TlCu4S3 in P4/mmm, (001) slab, different surface termination by DFT (r2SCAN) => surface energy σ 0.39 J/m^2
Ti3PbC2 in P63/mmc by DFT (r2SCAN) => volume 13.7 Å^3/atom